## IrRu (C2/m, #12)
HSE06 hybrid DFT results
formation energy: -0.02 eV per atom

## HfFe5 (F-43m, #216), at 5 GPa
DFT (PBEsol) results
net magnetic moment: 1.61 μB per atom